Task: estimate the r2SCAN ΔSCF on r2SCAN+rVV10 geometries result for a surface Hf atom (bonded to 6 O, and to Cl of the adsorbate; 1.0 Å below the adsorbate-free surface's top heavy atom) beside reacted MoO2Cl2 (split into ClMoO2 (on Hf and O) and Cl (on Hf)) on bare monoclinic HfO2(001) (coverage 0.95 per nm²) (remark: its lab check passed, but had no case like this; the surface is metastable, as it has a lower form; its calibration, in a metal, may not carry over; other products may be lower; less sure for a transition metal in a compound).
Answer: core-level Hf 4f7/2 binding energy (from the vacuum level of the adsorbate-free surface, calibrated to one measured line) 22.01 eV